HSE06 run on 4H-carborundum, magnesium replacing silicon adjacent to aluminum replacing silicon (Mg_Si–Al_Si), 4H polytype, charge -1, spin 1, on the hexagonal site of Si and the quasi-cubic site of Si, about Cs symmetry, nucleus: C with 3 Si at 1.85 to 1.86 Å and 1 Al at 1.99 Å, 3.01 Å from the atom with the most spin finished: smallest-magnitude principal value of the ¹³C hyperfine tensor = 5.64 MHz, ¹³C hyperfine principal value A2 (intermediate in magnitude) = 5.83 MHz, largest-magnitude principal component of the carbon-13 HFC tensor = 16.5 MHz, core-polarization correction to the ¹³C Fermi-contact hyperfine coupling = -3.87 MHz